Relaxed structures from a DFT study of gaseous ScCl3(NMe3); name: trichloro(trimethylamine)scandium

They can include metastable forms and fragments. An ion may have rearranged or come apart. Learned potentials proposed many of the starting structures.

The neutral form of ScCl3(NMe3) (3 C, 3 Cl, 9 H, 1 N and 1 Sc atoms, singlet), relaxed in ωB97X-D3(BJ):
17
pbc="F F F"
Sc -1.049 0.678 1.59
Cl -1.842 2.662 0.726
Cl 0.64 0.807 3.152
Cl -2.564 -1.043 1.826
C -0.821 -0.222 -1.301
N 0.105 -0.066 -0.16
C 0.705 -1.369 0.2
C 1.161 0.917 -0.481
H -1.275 0.751 -1.537
H -0.279 -0.598 -2.186
H -1.616 -0.931 -1.032
H 1.287 -1.77 -0.648
H 1.367 -1.238 1.067
H -0.092 -2.077 0.463
H 0.698 1.885 -0.718
H 1.822 1.04 0.387
H 1.753 0.574 -1.347

The cation of ScCl3(NMe3) (3 C, 3 Cl, 9 H, 1 N and 1 Sc atoms, charge +1, doublet), relaxed in ωB97X-D3(BJ):
17
pbc="F F F"
Sc -1.569 1.062 2.54
Cl -1.896 2.472 0.801
Cl 0.641 0.957 3.014
Cl -2.32 -0.999 1.984
C -0.822 -0.224 -1.416
N 0.382 -0.259 -0.62
C 0.745 -1.466 0.085
C 1.259 0.887 -0.586
H -0.962 0.771 -1.854
H -0.744 -0.992 -2.205
H -1.679 -0.485 -0.771
H 1.699 -1.84 -0.329
H 0.91 -1.218 1.147
H -0.043 -2.22 -0.015
H 0.677 1.767 -0.265
H 2.096 0.709 0.099
H 1.627 1.077 -1.61

The anion of ScCl3(NMe3) (3 C, 3 Cl, 9 H, 1 N and 1 Sc atoms, charge -1, doublet), relaxed in ωB97X-D3(BJ):
17
pbc="F F F"
Sc -2.071 -0.574 -0.304
Cl -1.239 -2.765 -1.096
Cl -3.489 0.552 -1.931
Cl -2.501 0.134 2.027
C 0.252 1.464 0.449
N 0.237 0.056 0.044
C 0.935 -0.106 -1.234
C 0.845 -0.787 1.077
H 1.292 1.837 0.56
H -0.287 1.576 1.399
H -0.265 2.068 -0.313
H 1.989 0.236 -1.159
H 0.906 -1.161 -1.535
H 0.421 0.487 -2.006
H 0.789 -1.837 0.759
H 1.907 -0.51 1.251
H 0.279 -0.67 2.012

The neutral form of ScCl2(NMe3) (3 C, 2 Cl, 9 H, 1 N and 1 Sc atoms, doublet), relaxed in ωB97X-D3(BJ):
16
pbc="F F F"
Sc 0.595 2.054 -0.414
Cl 2.476 1.779 -1.807
Cl -0.942 3.536 0.571
C -1.165 -0.113 0.998
N -0.039 -0.084 0.049
C -0.426 -0.68 -1.243
C 1.134 -0.787 0.603
H -1.475 -1.153 1.206
H -2.015 0.446 0.583
H -0.868 0.371 1.939
H -1.29 -0.139 -1.656
H -0.699 -1.744 -1.118
H 0.413 -0.602 -1.95
H 0.901 -1.852 0.783
H 1.974 -0.711 -0.101
H 1.427 -0.322 1.556

The cation of ScCl2(NMe3) (3 C, 2 Cl, 9 H, 1 N and 1 Sc atoms, charge +1, singlet), relaxed in ωB97X-D3(BJ):
16
pbc="F F F"
Sc 0.637 1.961 -0.217
Cl 2.474 1.98 -1.488
Cl -1.155 3.254 -0.524
C -1.106 -0.138 1.126
N 0.005 -0.075 0.143
C -0.46 -0.489 -1.207
C 1.156 -0.903 0.584
H -1.454 -1.177 1.242
H -1.942 0.487 0.783
H -0.758 0.224 2.106
H -1.293 0.157 -1.526
H -0.811 -1.533 -1.191
H 0.37 -0.409 -1.926
H 0.852 -1.957 0.688
H 1.968 -0.834 -0.153
H 1.517 -0.548 1.562

The anion of ScCl2(NMe3) (3 C, 2 Cl, 9 H, 1 N and 1 Sc atoms, charge -1, triplet), relaxed in ωB97X-D3(BJ):
16
pbc="F F F"
Sc 0.793 2.251 -0.082
Cl 2.521 1.537 -1.679
Cl -1.49 2.966 -0.65
C -1.049 -0.096 1.147
N 0.023 -0.044 0.151
C -0.478 -0.458 -1.163
C 1.145 -0.89 0.561
H -1.433 -1.131 1.268
H -1.869 0.566 0.835
H -0.664 0.263 2.113
H -1.296 0.213 -1.464
H -0.849 -1.504 -1.142
H 0.333 -0.373 -1.9
H 0.829 -1.95 0.665
H 1.948 -0.817 -0.185
H 1.536 -0.532 1.525
